TiCu on diamond(111)
functional: DFT (r2SCAN)
interfacial energy γ: 1.80 J m-2